cubic AlRu in No. 221, substitutional-interstitial Ti-C pair (Ti on the Al site), CsCl type structure, 108-site supercell, 1.98 Å apart, sharing no host neighbours, C beside 1 Al and 4 Ru / PBEsol on rescaled r2SCAN geometries (remark: not checked against measurements) / E_bind (> 0 attractive, < 0 repulsive) 0.083 eV